With PBEsol, we obtain for NiSiW (space group Amm2, orthorhombic) a density of states within about 0.4 eV of the Fermi level of 0.612 states/eV per atom. With optB88-vdW, we obtain for AlB2N3 (space group Fmm2, orthorhombic) (remark: doubtful) a hole mass (harmonic mean over directions) of 1.129 m_e. With PBE, we obtain for cubic LaO3Ti an energy of formation of -3.20 eV per atom. Calculations on half-Heusler BiLuPt (space group F-43m, cubic) with SevenNet-0 (machine-learned potential) yield a lowest optical phonon at the zone centre (negative if imaginary) of 101.0 cm⁻¹.